Task: estimate the DFT (LDA) result for ordered MnAu5Al0.5In0.5 in I4/mmm, #139 (ISPIN = 1) (remark: doubtful: it includes the strain energy of another functional's geometry).
Answer: ΔE vs. FM start 1451 meV per Mn atom

Task: estimate the HSE12s result for MnPd8 in I4/mmm, #139 (opposite spins on successive (110) layers) (remark: doubtful: it includes the strain energy of another functional's geometry).
Answer: ΔE vs. FM start 219.5 meV per Mn atom

Task: estimate the MS-PBEl result for Y2Mn2CSi2 in C2/m, #12 (ISPIN = 1) (remark: doubtful: it includes the strain energy of another functional's geometry).
Answer: ΔE vs. FM start 87.77 meV per Mn atom

Q: What does vdW-DF-C09 give for Ni2In-type Mn2Sn (ISPIN = 1) (remark: doubtful: it includes the strain energy of another functional's geometry)?
A: The ΔE vs. FM start is 444.5 meV per Mn atom.

Q: What does hybrid DFT (HSE06) give for TaMnSe5 in P21/m, #11 (opposite spins on successive (010) layers) (remark: doubtful: it includes the strain energy of another functional's geometry)?
A: The ΔE vs. FM start is -9.88 meV per Mn atom.

Q: What does LAK give for NaMnSi2O6 in C2/c (spins alternating (001) planes) (remark: doubtful: it includes the strain energy of another functional's geometry)?
A: The ΔE vs. FM start is 3.14 meV per Mn atom.

Q: What does WC give for Hf4ZrMn5 in P4/mmm (no spin) (remark: doubtful: it includes the strain energy of another functional's geometry)?
A: The ΔE vs. FM start is 10.32 meV per Mn atom.

Q: What does r²SCAN+rVV10 give for MnB2GeO6 in R-3, #148 (ISPIN = 1)?
A: The ΔE vs. FM start is 3105 meV per Mn atom.

Task: estimate the BEEF-vdW result for HfMn2Ga5 in I4/mmm (spins alternating (101) planes) (remark: doubtful: it includes the strain energy of another functional's geometry).
Answer: ΔE vs. FM start 262.4 meV per Mn atom

Q: What does hybrid DFT (HSE06) give for MnNb2S4Se2 in P3m1, #156 (opposite spins on successive (0001) layers) (remark: doubtful: it includes the strain energy of another functional's geometry)?
A: The ΔE vs. FM start is 8.39 meV per Mn atom.

Task: estimate the DFT (r2SCAN) result for MnGe4S5 in I4, #79 (opposite spins on successive (001) layers) (remark: doubtful: it includes the strain energy of another functional's geometry).
Answer: ΔE vs. FM start 1.56 meV per Mn atom

Q: What does MS-B86bl give for LaMnAl6 in P4/mmm, #123 (ISPIN = 1) (remark: doubtful: it includes the strain energy of another functional's geometry)?
A: The ΔE vs. FM start is 740.8 meV per Mn atom.